Computed values

Formula & Symmetry & System & Method & Remark & Result \\
\hline
amorphous indium-zinc oxide (1:5 In:Zn) & - & Zn atom (bonded to 4 O; 3.76 Å from the defect) at an O vacancy (charge 0; the missing O was bonded to 1 In and 3 Zn; nearest metals Zn at 1.7 Å, Zn at 1.9 Å, Zn at 2.0 Å, In at 2.6 Å and Zn at 3.1 Å) & DFT (r2SCAN) & not checked against measurements; a learned potential made the glass; it may ionize in a larger cell; with the core hole its sign may differ & Zn 1s binding energy shift in the initial-state approximation, relative to the Zn mean in the pristine film -0.28 eV; Zn 1s binding energy shift without final-state effects, relative to the same atom in the absence of the defect 0.13 eV \\
molybdenum disilicide (MoSi$_2$) & No. 139 & interstitial Si ($\mathrm{Si_{i}}$) & DFT (r2SCAN) & not checked against measurements; a lower path may exist & activation volume of migration along the c axis 7.6 Å³; harmonic TST attempt frequency (Vineyard) for hops along c 6.0 THz; unstable-mode frequency (magnitude) at the saddle point for diffusion along [001] 4.3 THz \\